r2SCAN+rVV10 predicts that the reaction Ti-O + NH3 → Ti-NH2 + H-O of one molecule with one Ti-O bond in amorphous SrTiO3 (at one 1.77 Å bond picked for a low transition state, with the attacked Ti bonded to 5 O, and the leaving O to 1 Ti and 3 Sr at angles of 91°, 100° and 147° to the bond, at the transition state) (remark: a learned potential made the glass; other bonds change too; the attacked bond doesn't fully break) has a q$_{Bader}$(attacked Ti) of 2.23 e, a Bader charge of the leaving oxygen of -1.35 e, a Bader charge on the N atom of the molecule of -1.41 e and a Bader effective charge of the H atom that undergoes transfer of 0.52 e.